Calculated properties

At the detailed balance with unit sticking on r²SCAN+rVV10//rev-vdW-DF2 level, Al(CH3)2I* on Mo(111) (remark: the same calculation in rev-vdW-DF2 missed its lab check on binding energies; some starts fell apart, so it may be short-lived) shows a base-10 logarithm of the desorption rate constant in s⁻¹ at 200 °C of -23.6, a base-10 logarithm of the desorption rate constant in s⁻¹ at 300 °C of -16.3 and a base-10 logarithm of the desorption rate constant in s⁻¹ at 400 °C of -11.1. At the detailed balance with unit sticking on RPBE//rev-vdW-DF2 level, CH2C(OH)CHCO adsorbed on Ru(0001) (remark: the same calculation in rev-vdW-DF2 missed its lab check on binding energies) shows a base-10 logarithm of the desorption rate constant in s⁻¹ at 200 °C of 1.8, a base-10 logarithm of the desorption rate constant in s⁻¹ at 300 °C of 4.9 and a base-10 logarithm of the desorption rate constant in s⁻¹ at 400 °C of 7.1.